First-principles data

Compound, System, Functional, Remark, Result
the reaction cyclo[C(CCH3)CHCH(O)CHCH]* + O* → cyclo[C(CCH2)CHCH(O)CHCH]* + OH* on Ru(10-11), -, harmonic transition-state theory on r2SCAN+rVV10//rev-vdW-DF2, the same calculation in rev-vdW-DF2 missed its lab check on barriers, "log10(kf/s⁻¹) at 200 °C, per site at unit coverages -1.1; log10(kf/s⁻¹) at 300 °C, per site at unit coverages 1.2; log10(kf/s⁻¹) at 400 °C, per site at unit coverages 2.9; log10 of the backward rate constant in site⁻¹ s⁻¹ at 300 °C and unit coverages 2.5"
chain-breaking step C6* → CCCC* + C2* on the Si-terminated CoSi2(111) slab, chain-C6: a chain of bare carbon atoms, harmonic transition-state theory on optB88-vdW//rev-vdW-DF2, the same calculation in rev-vdW-DF2 missed its lab check on barriers; the surface itself rearranges, log10(kf/s⁻¹) at 200 °C 4.1; log10(kf/s⁻¹) at 300 °C 5.8; log10(kf/s⁻¹) at 400 °C 7.0; log10 of the backward rate constant in site⁻¹ s⁻¹ at 300 °C and unit coverages 7.9
CH3C(CH2)CH2* → CH3C(CH)CH2* + H* on the N-terminated ε-TaN(10-11) surface, -, harmonic transition-state theory on rev-vdW-DF2, this method missed its lab check on barriers, log10(kf/s⁻¹) at 200 °C 6.2; log10(kf/s⁻¹) at 300 °C 7.6; log10(kf/s⁻¹) at 400 °C 8.6; log10 of the backward rate constant in site⁻¹ s⁻¹ at 300 °C and unit coverages 0.4
reaction Al(acac)Cl* → AlCl* + acac* on Al-terminated RuAl(100), acac: acetylacetonate, harmonic transition-state theory on r2SCAN+rVV10//rev-vdW-DF2, the same calculation in rev-vdW-DF2 missed its lab check on barriers, log10(kf/s⁻¹) at 200 °C -9.4; log10(kf/s⁻¹) at 300 °C -5.2; log10(kf/s⁻¹) at 400 °C -2.2; log10 of the backward rate constant in site⁻¹ s⁻¹ at 300 °C and unit coverages 13.1
the reaction Al(CH3)I2* → Al(CH3)I* + I* on Mo(110), -, harmonic transition-state theory on r2SCAN+rVV10//rev-vdW-DF2, the same calculation in rev-vdW-DF2 missed its lab check on barriers; a bond is so stretched that an adsorbate may be little more than its pieces; a pose with a barely broken bond is lower; the path may not begin at the reactant's pose, log10(kf/s⁻¹) at 200 °C -24.8; log10(kf/s⁻¹) at 300 °C -18.2; log10(kf/s⁻¹) at 400 °C -13.6
reaction Zr(N(CH3)2)2* + H* → Zr(N(CH3)2)* + HN(CH3)2* on Si-terminated ZrSi2(021) (axes c < a < b), -, harmonic transition-state theory on rev-vdW-DF2, "this method missed its lab check on barriers; the saddle is only one stage's, and another may be higher; DFT didn't follow the whole path", "log10(kf/s⁻¹) at 200 °C, per site at unit coverages 1.9; log10(kf/s⁻¹) at 300 °C, per site at unit coverages 3.9; log10(kf/s⁻¹) at 400 °C, per site at unit coverages 5.3; log10 of the backward rate constant in site⁻¹ s⁻¹ at 300 °C and unit coverages 8.9"
Al(N(CH3)2)(C2H5)* → Al(N(CH3)2)* + C2H5* on the Al-terminated Al3Ti(110) surface, -, harmonic transition-state theory on r2SCAN+rVV10//rev-vdW-DF2, the same calculation in rev-vdW-DF2 missed its lab check on barriers, log10(kf/s⁻¹) at 200 °C 2.7; log10(kf/s⁻¹) at 300 °C 4.7; log10(kf/s⁻¹) at 400 °C 6.1
the reaction Rh(C2H4)(Cp)* → Rh(Cp)* + C2H4* on Si-terminated MnP-type RhSi(011) (axes b < a < c), -, harmonic transition-state theory on rev-vdW-DF2, this method missed its lab check on barriers, log10(kf/s⁻¹) at 200 °C 8.4; log10(kf/s⁻¹) at 300 °C 9.4; log10(kf/s⁻¹) at 400 °C 10.1; log10 of the backward rate constant in site⁻¹ s⁻¹ at 300 °C and unit coverages 3.7